First-principles data

BeSe(100)/Ca4P2O(001)
functional: r2SCAN+rVV10
ideal work of separation: 1.23 J/m^2
shortest nearest-neighbour distance across the interface: 2.11 angstrom
interface dipole Δ: 1.78 eV

Sm(0001)/TiSi(001)
functional: r2SCAN+rVV10
ideal work of separation: 2.94 J/m^2
shortest nearest-neighbour distance across the interface: 2.92 angstrom
contact potential difference V_CPD: -0.668 eV

GdScO3(001)/KMgF3(110), fit 2
functional: r2SCAN+rVV10
ideal work of separation: 2.18 J/m^2
shortest nearest-neighbour distance across the interface: 2.01 angstrom
interface dipole Δ: 0.153 eV

MgB2(0001)/InSe(0001) [P-6m2]
functional: r2SCAN+rVV10
remark: this method failed a lab check: work of separation
ideal work of separation: 1.37 J/m^2